DFT results

Crystal; Symmetry; System; Theory; Result
Ag2InAlSe4; I-4; -; HSE06+D3; formation energy -0.59 eV/atom
AgPS3; C2/m; -; r2SCAN+rVV10; "shear modulus 11 GPa; Young's modulus 28 GPa"
In4SeS5; Imma; -; r2SCANh; "computed least direct gap 1.61 eV; computed band gap with spin-orbit coupling 1.52 eV; density 4.80 g/cm³; energy above competing phases -2 meV/atom"
Sr4Zn3Si; Pmm2; -; r2SCAN meta-GGA; "density 3.89 g/cm³; energy above competing phases 35 meV/atom; cohesive energy 2.31 eV/atom; states at Fermi level 0.64 per eV per atom"
Fe3Au; P4/mmm; -; PBEsol+DMFT at 600 K with a fixed double counting, paramagnetic; "paramagnet's gap by DMFT 0.0 eV; largest instantaneous local moment along one axis by DMFT 2.64 μB; paramagnet's largest lasting local moment along one axis by DMFT 2.31 μB"
CuGa2AsS2; I-4m2; (001) surface; r2SCAN+rVV10; surface energy 0.57 J/m2
Zn2V4O9; C2/c; -; r2SCAN+U; bulk modulus 102 GPa
P4S6; P21/m; -; r2SCAN+D4; bulk modulus 11 GPa